Simulation summary

[r²SCAN] Ho3IrGe3 (space group C2/m) (remark: 4f moments left out): net magnetization = 0.0 Bohr magnetons per atom
[r²SCAN] cubic HfSe₂ (space group Fd-3m): net magnetization = 0.0 Bohr magnetons per atom
[r²SCAN] Hf2Ta2C3 (space group C2/m): net magnetization = 0.0 Bohr magnetons per atom
[r²SCAN] monoclinic MgV₄O₁₀ (space group P2₁/m): net magnetization = 0.0 Bohr magnetons per atom